Computed values

Formula & System & Method & Remark & Energy of mixing from Sc4SeTe5 and Sc4SeS5 as such sheets [meV/atom] \\
\hline
Sc4SeTe2S3 & sheet & HSEsol & doubtful: it includes the strain energy of another functional's geometry & 55.69 \\